{"formula": "gas-phase ligand-exchange reaction InCl3 + SiH2I2 → InCl2I + SiH2ClI", "xc": "transition-state theory with Eckart tunneling on ωB97M-V//ωB97X-D3(BJ)", "remark": "not checked against measurements", "log10 of the reaction probability per collision (100 °C, high-pressure limit)": -8.9, "log10 of the reaction probability per collision (200 °C, high-pressure limit)": -8.2, "log10 of the reaction probability per collision (300 °C, high-pressure limit)": -7.7, "log10 of the reaction probability per collision (400 °C, high-pressure limit)": -7.4}
{"formula": "gas-phase formation of Ga(CH3)2Br and CH4 from Ga(CH3)3 and HBr by protonolysis", "xc": "transition-state theory with Eckart tunneling on ωB97M-V//ωB97X-D3(BJ)", "remark": "this method missed its lab check on rates", "log10 of the reaction probability per collision (100 °C, high-pressure limit)": -6.2, "log10 of the reaction probability per collision (200 °C, high-pressure limit)": -5.7, "log10 of the reaction probability per collision (300 °C, high-pressure limit)": -5.3, "log10 of the reaction probability per collision (400 °C, high-pressure limit)": -5.0}
{"formula": "gas-phase formation of Rh(OOH)Cl2 and HCl from RhCl3 and H2O2 by protonolysis", "xc": "transition-state theory with Eckart tunneling on ωB97M-V//ωB97X-D3(BJ)", "remark": "this method missed its lab check on rates; a ground state's spin is unsure; overstated, as the saddle lies below the reactants", "log10 of the reaction probability per collision (100 °C, high-pressure limit)": -0.7, "log10 of the reaction probability per collision (200 °C, high-pressure limit)": -1.6, "log10 of the reaction probability per collision (300 °C, high-pressure limit)": -2.2, "log10 of the reaction probability per collision (400 °C, high-pressure limit)": -2.6}
{"formula": "gas-phase formation of Ga(PH2)F2 and HF from GaF3 and PH3 by protonolysis", "xc": "transition-state theory with Eckart tunneling on ωB97M-V//ωB97X-D3(BJ)", "remark": "this method missed its lab check on rates", "log10 of the reaction probability per collision (100 °C, high-pressure limit)": -9.4, "log10 of the reaction probability per collision (200 °C, high-pressure limit)": -8.3, "log10 of the reaction probability per collision (300 °C, high-pressure limit)": -7.5, "log10 of the reaction probability per collision (400 °C, high-pressure limit)": -6.9}